First-principles data

| crystal | case | theory | remark | result |
|---|---|---|---|---|
| monoclinic Hf$_{0.5}$Zr$_{0.5}$O$_{2}$, space group P21/c, with Ba on 6.25% and Ta on 12.5% of cation sites | no applied stress, one SQS realization with cell contents Hf$_{13}$Zr$_{13}$Ta$_{4}$Ba$_{2}$O$_{64}$ | r2SCAN+rVV10 | the monoclinic phase is strongly distorted | mean BEC of Ta 6.22 e; mean BEC of Hf 5.22 e; mean BEC of Zr 5.32 e; mean BEC of Ba 2.87 e; mean BEC of O -2.62 e |
| polar orthorhombic (Pca21) HfO2 with Mg on 6.25% of the cation sites and Ta on 12.5% of the cation sites | stress-free, one quasi-random Hf26Ta4Mg2O64 cell | r2SCAN+rVV10 | - | mean BEC of Ta 6.13 e; mean BEC of Hf 5.22 e; mean BEC of Mg 2.38 e; mean BEC of O -2.58 e |
| monoclinic (P21/c) Hf$_{0.5}$Zr$_{0.5}$O$_{2}$ where Ta occupies 3.12% of the cation sites and N occupies 1.56% of the anion sites | no applied stress, one SQS realization with cell contents Zr$_{16}$Hf$_{15}$TaO$_{63}$N | r2SCAN+rVV10 | - | mean BEC of Ta 5.97 e; mean BEC of Hf 5.21 e; mean BEC of Zr 5.25 e; mean BEC of O -2.62 e; mean BEC of N -3.18 e |
| monoclinic ZrO$_{2}$, space group P21/c, with Ca on 3.12% and Ta on 6.25% of cation sites | no applied stress, one SQS realization with cell contents Zr$_{29}$Ta$_{2}$CaO$_{64}$ | r2SCAN+rVV10 | - | mean BEC of Ta 6.30 e; mean BEC of Zr 5.31 e; mean BEC of Ca 2.54 e; mean BEC of O -2.64 e |
| tetragonal P42/nmc ZrO$_{2}$ co-doped with Ta on 3.12% of cation sites and N on 1.56% of anion sites | no applied stress, one SQS realization with cell contents Zr$_{31}$TaO$_{63}$N | r2SCAN+rVV10 | - | mean BEC of Ta 5.87 e; mean BEC of Zr 5.46 e; mean BEC of O -2.73 e; mean BEC of N -3.21 e |